Computed values

1. amorphous Si$_3$N$_4$ with 4.3 NH$_2$ and 4.3 NH per 100 Å² of surface, reaction Mo(C6H6)2 → Mo(C6H6)* + C6H6 at a full inhibitor layer of acetic acid (bound by AcOH + NH2* → C2H3O2* + NH3; 4.3 per nm²), surface cell area 1.16 nm², p = 10 Pa: transition-state theory on HSE06-D3(BJ)//r2SCAN+rVV10 (remark: not checked against measurements; a structure isn't fully relaxed; from a constrained structure, not a true saddle; its edge-sharing tetrahedra may be unusually reactive; one patch of a glass that a learned potential made; the slab has a lower form; the true top may be higher; with estimated vibrations) log10 of the reactive sticking probability at 250 °C -14.2
2. clean Mo(110), reaction [C4H10O3P]* + Mo(CO)6 → [C4H10O3P]Mo(CO)5* + CO at a full inhibitor layer of butylphosphonic acid (bound by BuPO3H2 → PC4H10O3* + ½ H2; 5.9 per nm²), surface cell area 1.54 nm², p = 10 Pa: transition-state theory on optB88-vdW//r2SCAN+rVV10 (remark: not checked against measurements; from a constrained structure, not a true saddle; with estimated vibrations) log10 of the reactive sticking probability at 250 °C -61.4
3. clean Cu(111), reaction Hf(NMe2)4 → C8H23HfN4* + H* (by C-H scission; Hf(NMe2)4 = tetrakis(dimethylamido)hafnium) at a full inhibitor layer of CF3COOH (bound by CF3COOH → C2O2F3* + ½ H2; 6.1 per nm²), surface cell area 1.48 nm², p = 10 Pa: transition-state theory on rev-vdW-DF2//r2SCAN+rVV10 (remark: not checked against measurements; a higher saddle may lie on the way; a surface atom is drawn up, over an unknown barrier; an unconfirmed saddle; the inhibitors move aside, over an unknown barrier; with estimated vibrations) log10 of the reactive sticking probability at 250 °C -32.8
4. metathesis reaction MoO$_2$Br$_2$ + Al(CH$_3$)$_3$ → MoO$_2$(CH$_3$)Br + Al(CH$_3$)$_2$Br in the gas phase: transition-state theory with Eckart tunneling on ωB97M-V//ωB97X-D3(BJ) (remark: not checked against measurements; overstated, as the saddle lies below the reactants) log10 per-collision reaction probability (HPL, 100 °C) -2.0, log10 per-collision reaction probability (HPL, 200 °C) -2.9, log10 per-collision reaction probability (HPL, 300 °C) -3.4, log10 per-collision reaction probability (HPL, 400 °C) -3.7